compound; symmetry; case; functional; remark; result; expt.
Bi₄AsO₄Br; C2/m; 0.5 GPa; DFT (PBEsol); -; V/N 19.4 Å3/atom; -
GeSiS₂Se₂; C2; C2 ordering, 50% unlike pairs; PET-OMAD-S (machine-learned potential); -; ΔH_f -0.40 eV/atom; -
Ni; Fm-3m; -; r2SCAN meta-GGA; -; magnetization M 0.69 Bohr magnetons per atom; saturation moment per atom = 0.6 μB (bulk value)
Na₂VNbO₆; Fm-3m; -; rSCAN; -; ΔH_f -2.49 eV/atom; -
MgZn₇O₈; Cm; ε_[100] = +3%, uniaxial; DFT (PBEsol); -; "m_h* (harmonic average over directions) 0.504 m_0; energy relative to the unstrained structure 4.256 meV atom⁻¹; uniaxial stress (+ tensile, − compressive) 4.070 GPa"; -
YNbO₄; Pmc2₁; -; MACE-MPA-0 (machine-learned potential); -; "Hill-averaged shear modulus G_H 53.15 GPa; polycrystalline Young's modulus (Hill) 138.9 GPa; isotropic Poisson ratio (VRH) 0.307; polycrystalline longitudinal sound velocity 5.995 km/s; polycrystalline transverse sound velocity 3.163 km/s; Debye temperature from elastic constants 450.0 K"; -
VSnS4; -; sheet, -2% biaxial strain in its plane; DFT (PBEsol); -; work function 5.79 eV; -
TiAs; P6₃/mmc; (0001) plane strained biaxially by -1%; DFT (PBE); -; V/N 17.3 Å3/atom; -
GaC₂N; P222₁; -; SevenNet-0 (machine-learned potential); doubtful: it relaxed to a cell whose proportions differ from the given one's by over 8%; softest optical mode frequency at q = 0 (negative if unstable) 169.3 cm⁻¹; -
Sn₂GeSiO₈; C2; ε_[100] = -1.5%, uniaxial; PBE+D3; -; calculated direct band gap 2.708 eV; -
CdInGaTe₄; P222; -; r2SCAN meta-GGA; -; "mass density 5.539 g/cm³; average nearest-neighbour interatomic distance 2.705 Å; cell parameter a 6.024 Å; b lattice parameter 6.268 Å; unit-cell parameter c 6.410 Å; average distance from the Te site to its 3 nearest neighbors 2.771 Å"; -
Ag₆AlBi; Pmm2; -; r²SCAN+rVV10; -; DOS within ~0.2 eV of E_F 0.267 states/eV per atom; -
tetragonal WSi2; I4/mmm; -; DFT (PBE); -; ΔH_f -0.34 eV/atom; formation enthalpy = -22.168 kcal/mol (298 K)
ZrSiS₄; R-3m; -; AM05; -; DOS within ~0.2 eV of E_F 0.485 states/eV per atom; -
Hf₄ZrN₅; R-3m; -; rev-vdW-DF2; -; V/N 11.5 Å3/atom; -
KNaAl2Te4; I422; +3% uniaxial strain along [001], other dimensions held; DFT (PBEsol); -; "average nearest-neighbour interatomic distance 2.878 Å; minimum first-shell distance around Te 2.663 Å; longest Te bond length in the first coordination shell 2.663 Å"; -